First-principles data

Calculations on orthorhombic YGe(001) deposited on rhombohedral B<sub>6</sub>P(01-12) with r2SCAN+rVV10 yield a shortest nearest-neighbor distance across the interface of 2.09 Å and an interface dipole of -1.26 eV.
Calculations on Fm-3m Rb2S(111) on Pcca BiGaO3(010) with r2SCAN+rVV10 yield a work of separation of 0.884 J m⁻², a shortest nearest-neighbor distance across the interface of 2.75 Å and an interface dipole of -1.35 eV.